{"compound": "Fe3Co5", "space_group": "I4mm, No. 107", "method": "r2SCAN", "plasma frequency [eV]": 6.86, "RMS Fermi velocity [×10⁵ m/s]": 5.36, "resistivity–mean free path product (ρλ) [×10⁻¹⁶ Ω m²]": 7.99, "minimum plasma frequency [eV]": 6.67, "largest principal plasma frequency [eV]": 6.95, "resistivity–mean free path product along the best axis [×10⁻¹⁶ Ω m²]": 7.57}
{"compound": "CaMg9Ni3", "space_group": "C2/m, No. 12", "method": "r2SCAN", "plasma frequency [eV]": 4.38, "RMS Fermi velocity [×10⁵ m/s]": 5.60, "resistivity–mean free path product (ρλ) [×10⁻¹⁶ Ω m²]": 15.3, "minimum plasma frequency [eV]": 3.92, "largest principal plasma frequency [eV]": 5.02, "resistivity–mean free path product along the best axis [×10⁻¹⁶ Ω m²]": 12.5}